Simulation summary

| formula | system | functional | remark | lower bound on the uptake rate on Ru(0001) relative to that on ZrO2 at 150 °C, as log10 | upper limit of the log10 uptake-rate ratio Ru(0001)/ZrO2 at 150 °C |
|---|---|---|---|---|---|
| bare Ru(0001) versus hydroxylated monoclinic ZrO2(-111), with 4.5 bridging OH per nm² | initial uptake of tricarbonyl(trimethylenemethane)ruthenium after the inhibitor bis(dimethylamino)dimethylsilane (100 Pa; a layer with a one-molecule gap in each cell wherever it stays), precursor partial pressure 10 Pa | transition-state theory on rev-vdW-DF2//r2SCAN+rVV10 (no better than guessing on published processes) | this method missed its lab check on sticking probabilities; first steps on ideal surfaces, not a film's selectivity; the limits are for a further step that takes 1 s or no time; this approach missed its lab check on selectivity; uptake on Ru(0001) may be too high; uptake on ZrO2 is rough | 11.0 | 14.4 |